DFT results

Crystal  Symmetry  System  Functional  Remark  Result
Na2UO3  C2/m  (010) facet, 15.3 Å film  DFT-r2SCAN  -  surface energy per unit area 1.17 J/m²
Pt5Se9Te  P1  substitutional Bi impurity at the Pt site (site 5 of 5), 1 in 10  DFT (LDA)  doubtful: it includes the strain energy of another functional's geometry  energy of substitution 1.57 eV
Cd3HgZnS5  R3m  (11-20) surface, 4.1 Å film  DFT-HSE06  -  calculated lowest direct bandgap 2.895 eV
PbSnTe2  Pmma  neutral antisite Sn on the Pb sublattice, 32-atom cell, from the pure elements  rMS-RPBEl  doubtful: it includes the strain energy of another functional's geometry  formation enthalpy 0.28 eV